{"compound": "tetragonal Fe₃Ag₃Zn₂", "space_group": "P4/mmm", "method": "r2SCAN", "G [GPa]": 37, "E-modulus [GPa]": 101}
{"compound": "KTlGeTe3", "space_group": "Pnma", "system": "temperature: 300", "method": "Boltzmann equation in PET-MAD, on a structure that the potential relaxed and DFT didn't", "mean LTC at 300 K (phonon Boltzmann equation, machine-learned force field) [W m⁻¹ K⁻¹]": 0.26, "lattice thermal conductivity (LTC) along the highest-LTC direction, MLFF-based BTE, 300 K [W m⁻¹ K⁻¹]": 0.28, "Boltzmann-transport lattice thermal conductivity κl along the poorest-conducting direction at 300 K from a machine-learned force field [W m⁻¹ K⁻¹]": 0.22, "κL anisotropy (max/min) at 300 K from the phonon BTE with an ML potential": 1.28, "mean phonon thermal conductivity κph at 300 K for isotopically pure material (Boltzmann transport, machine-learned force field) [W m⁻¹ K⁻¹]": 0.26, "average fractional linewidth Γ/ω at T = 300 K from the phonon BTE with an ML potential [%]": 4.92}
{"compound": "Li3Mn4CoNi4Ge4", "space_group": "P-43m", "method": "phonons alone in PBEsol, with the spins held in order, at 300 K", "intrinsic (phonon-limited) resistivity ρ at 300 K [μΩ cm]": 22.07, "electron MFP for e-ph scattering ℓe-ph(300 K) [nm]": 9.9}
{"compound": "trigonal Na₃VMn₆Ga₂As₈", "space_group": "P3̄m1", "method": "r2SCAN", "volume per atom [Å³/atom]": 20}
{"compound": "monoclinic Ti₃SnO₈", "space_group": "C2/m", "method": "B3LYP", "static relative permittivity": 15}
{"compound": "monoclinic ZnSb₂", "space_group": "C2/c", "method": "HSE06", "computed smallest direct band-gap energy Eg,dir [eV]": 0.35}
{"compound": "monoclinic RbLu₇Ga₆Si₂O₂₄", "space_group": "C2", "method": "r2SCANh", "magnetization M [μB per atom]": 0.0}
{"compound": "tetragonal yttrium oxytelluride", "space_group": "I4/mmm", "system": "temperature: 300, grain: 50", "method": "Boltzmann equation in PET-MAD, on a structure that the potential relaxed and DFT didn't", "direction-averaged κL for 50 nm grains at 300 K from the phonon BTE with an MLIP [W m⁻¹ K⁻¹]": 6.80}
{"compound": "La2Cu2O5", "space_group": "P-1", "method": "r2SCAN+U", "magnetization M [μB per atom]": 0.0}
{"compound": "monoclinic GaAlSe₂Br₂", "space_group": "Pm", "system": "gap: G0W0, wavelength: 193, period: 100, width: 30, height: 150", "method": "r2SCAN with the gap of G0W0@r2SCAN, with independent particles", "real part of the film's complex refractive index at 193 nm": 2.63, "193 nm k value of the film": 0.66}
{"compound": "orthorhombic TiGe₃O₈", "space_group": "Cmmm", "method": "r2SCAN", "magnetization M [μB per atom]": 0.0}
{"compound": "KSnSb", "space_group": "P3m1", "system": "temperature: 600, bands: hse06, carriers: electrons, doping: 19", "method": "derived from AMSET without the carriers' screening of phonons (r2SCAN's bands fitted to HSE06's, with spin-orbit coupling), and from the phonons' Boltzmann equation (r2SCAN)", "peak n-type ZT at 600 K with the lattice thermal conductivity scaled from 300 K": 1.23}
{"compound": "orthorhombic KNaLi₂Mg₂Si₂S₈", "space_group": "Pca2₁", "method": "r2SCAN+rVV10", "ΔHf [eV per atom]": -1.3}
{"compound": "orthorhombic RbSr₂BiO₅", "space_group": "Immm", "method": "r2SCAN", "volume per atom [Å³/atom]": 17}
{"compound": "KTiNbO5", "space_group": "Pnma", "method": "HSE06+D3", "volume per atom [Å³/atom]": 14}
{"compound": "tetragonal Pb₄La₄Ti₇O₂₄(110) surface", "space_group": "I4/mmm", "method": "r2SCAN", "γ_surf [J/m²]": 1.2}
{"compound": "trigonal YAgTe₂", "space_group": "P3m1", "method": "r2SCAN+rVV10", "G [GPa]": 13, "E-modulus [GPa]": 35}
{"compound": "rhombohedral barium hexafluorotitanate", "space_group": "R3̄m", "system": "gap: G0W0", "method": "the Bethe-Salpeter equation (on r2SCAN's bands)", "BSE-calculated electron–hole binding energy of the lowest-lying spin-singlet exciton [eV]": 3.124, "first bright exciton energy above S1 [meV]": 668, "E(first non-dark singlet) − E(S1) [meV]": 460, "total oscillator strength per unit volume of the lowest-energy bright exciton [per nm³]": 0.33, "first bright exciton's oscillator strength in its most strongly absorbed polarisation [per nm³]": 0.5, "energy of the lowest singlet exciton relative to the lowest triplet [meV]": 201.3}
{"compound": "monoclinic Sr₂Sb₂O₅(001) surface", "space_group": "P2₁/m", "method": "r2SCAN", "valence band maximum below the vacuum level [eV]": 5.2}
{"compound": "orthorhombic CsPt₉CuSiAs₂", "space_group": "Pmma", "method": "r2SCAN", "volume per atom [Å³/atom]": 18}
{"compound": "orthorhombic Au₂InGaTe₄", "space_group": "I222", "method": "r2SCAN", "D_calc [g cm⁻³]": 7.05, "decomposition energy (negative if stable) [meV/atom]": 7, "E_coh [eV per atom]": 2.95}
{"compound": "MnIr2Se4", "space_group": "Fd-3m", "method": "r2SCAN", "maximum local magnetic moment [μB]": 4.21, "μ0M [T]": 0.00, "FM stabilisation energy against the most favourable competing order [meV per magnetic atom]": -51}
{"compound": "orthorhombic InGa₂AlBi₂Sb₂", "space_group": "Fmm2", "method": "r2SCAN", "volume per atom [Å³/atom]": 32}
{"compound": "Na3MgAs", "space_group": "P4/nmm", "method": "r2SCAN", "compression modulus [GPa]": 15}
{"compound": "orthorhombic calcium titanium oxide", "space_group": "Pbcm", "method": "r2SCAN", "computed smallest direct band-gap energy Eg,dir [eV]": 3.08, "measured": "CaTiO3 (orthorhombic perovskite, Pnma): smallest direct gap = 3.5 eV (Gamma-Gamma, approximate)"}
{"compound": "Ba2YBiO6", "space_group": "C2/m", "system": "(001) surface", "method": "r2SCAN", "γ_surf [J/m²]": 1.1}
{"compound": "tetragonal Sr₃CaMn₂O₈(100) surface", "space_group": "P4mm", "method": "r2SCAN+U", "remark": "may be polar", "γ_surf [J/m²]": 1.3}
{"compound": "triclinic Ti₁₃Co₂", "space_group": "P1̄", "method": "r2SCAN", "G [GPa]": 38, "E-modulus [GPa]": 104}
{"compound": "trigonal ordered Cd₀.₅Zn₀.₅Se", "space_group": "P3m1", "system": "carriers: electrons, per-atom: 0.1", "method": "r2SCAN", "r2SCAN superconducting transition temperature at a doping of 0.1 electrons per atom [K]": 4.8, "r2SCAN-based critical temperature for superconductivity in anisotropic theory under n-type doping of 0.1 electrons per atom [K]": 4.9, "electron-phonon coupling strength calculated with r2SCAN for 0.1 added electrons per atom": 1.06, "logarithmic average phonon frequency ω_log at a doping of 0.1 electrons per atom in r2SCAN [meV]": 5.6}
{"compound": "tetragonal HgAl₂Te₄", "space_group": "I4̄", "method": "HSEsol", "computed band gap [eV]": 1.9}
{"compound": "RbMoO3", "space_group": "Pm-3m", "method": "r2SCAN", "volume per atom [Å³/atom]": 12}
{"compound": "cubic LiNb₆Ir", "space_group": "Pm3̄", "method": "r2SCAN", "volume per atom [Å³/atom]": 17}